Simulation summary

With ωB97M-V//ωB97X-D3(BJ), we obtain for gaseous CoCl3 (name: cobalt trichloride) a Co(3d) character of the attached electron's orbital at the anion's equilibrium geometry of 87 %, a Cl(3p) character of the attached electron's orbital at the anion's equilibrium geometry of 13 % and an rms radius of the anion orbital holding the extra electron after geometry relaxation of 1.1 Å.